Simulation summary

Task: estimate the DFT (r2SCAN) result for LaSn3 on AlP(110).
Answer: interfacial energy 0.53 J/m2

Q: What does DFT (r2SCAN) give for LaSe on 6H-SiC(0001)?
A: The interfacial energy is 1.96 J/m2.

Q: What does DFT (r2SCAN) give for YAu on a ZnTe(110) substrate?
A: The interfacial energy is -0.47 J/m2.

Task: estimate the DFT (r2SCAN) result for Ta<sub>2</sub>Ni on a N-terminated diamond(100) substrate.
Answer: interfacial energy 2.44 J/m2

Q: What does DFT (r2SCAN) give for Ni<sub>2</sub>Ge on a CdS(0001) substrate?
A: The interfacial energy is 1.04 J/m2.

Q: What does DFT (r2SCAN) give for VGe<sub>2</sub> on a BP(001) substrate?
A: The interfacial energy is 1.56 J/m2.

Task: estimate the DFT (r2SCAN) result for VP on a Ge(100) substrate.
Answer: interfacial energy 1.54 J/m2

Q: What does DFT (r2SCAN) give for Zr<sub>2</sub>Cu on a H-terminated diamond(100) substrate?
A: The interfacial energy is 1.76 J/m2.